Computed values

Q: What does hybrid DFT (HSE06) give for sodium indate (NaInO2) (R-3m)?
A: The calculated VBM–CBM gap is 3.59 eV.
Experiment gives it a band gap of 3.9 eV (powder).

Task: estimate the hybrid DFT (HSE06) result for Tl2HgSnTe4 (I-42m).
Answer: calculated VBM–CBM gap 0.46 eV

Task: estimate the hybrid DFT (HSE06) result for cubic cesium lead tribromide (Pm-3m).
Answer: calculated VBM–CBM gap 2.13 eV

Task: estimate the hybrid DFT (HSE06) result for CaWO4 (I41/a).
Answer: calculated VBM–CBM gap 5.70 eV

Q: What does DFT (r2SCAN) give for platinum indium silicide (Pt5InSi) (P4/mmm)?
A: The calculated VBM–CBM gap is 0.00 eV.

Task: estimate the hybrid DFT (HSE06) result for caesium lead iodide (CsPbI3) (Cmcm).
Answer: calculated VBM–CBM gap 2.98 eV

Q: What does hybrid DFT (HSE06) give for cesium scandium oxide (CsScO2) (Fd-3m)?
A: The calculated VBM–CBM gap is 4.39 eV.

Task: estimate the G0W0 with spin-orbit coupling result for thallium lutetium selenide (TlLuSe2) (R-3m).
Answer: calculated VBM–CBM gap 1.73 eV

Q: What does hybrid DFT (HSE06) give for strontium bismuth iodide (Sr2BiI) (R-3m)?
A: The calculated VBM–CBM gap is 1.56 eV.

Task: estimate the DFT (r2SCAN) result for lanthanum silver cadmium phosphide (LaAgCdP2) (P3m1).
Answer: calculated VBM–CBM gap 0.97 eV

Q: What does hybrid DFT (HSE06) give for NaSbSe2 (R-3m)?
A: The calculated VBM–CBM gap is 1.15 eV.
In experiments on NaSbSe2 (Fm-3m), the band gap is 1.3 eV (298 K, approximate).

Q: What does hybrid DFT (HSE06) give for Ca2SbBr (R-3m)?
A: The calculated VBM–CBM gap is 1.54 eV.